Calculated properties

Compound, Space group, Functional, Remark, ΔE_f [eV/atom]
hexagonal MoIr3, No. 194, HSE06, doubtful: it includes the strain energy of another functional's geometry, -0.39
monoclinic Zr4IrPtNi2Ge8, No. 8, r²SCAN, doubtful: it includes the strain energy of another functional's geometry, -0.48
orthorhombic GaAlNP, No. 26, PBEsol, -, -0.59
orthorhombic Mg4Zr4ZnCd, No. 65, LDA, doubtful: it includes the strain energy of another functional's geometry, -0.06
tetragonal Ta4NbW5, No. 123, SG4, doubtful: it includes the strain energy of another functional's geometry, -0.09
tetragonal CaPb3Cu4As4F4, No. 107, r²SCAN, -, -1.18
monoclinic SrYAgSe3, No. 11, SevenNet-l3i5 (machine-learned potential), -, -1.53
tetragonal Co4NiSi10, No. 139, r²SCAN, -, -0.42
tetragonal Pd4Cu, No. 139, HSE06, doubtful: it includes the strain energy of another functional's geometry, -0.08
V2Co2Zn, P4/mbm, PBEsol, -, -0.13
monoclinic AgGaP2Se4S2, No. 5, LDA, doubtful: it includes the strain energy of another functional's geometry, -0.24
Hf4SnC2Se, P-6m2, PET-OMat-S (machine-learned potential), -, -1.00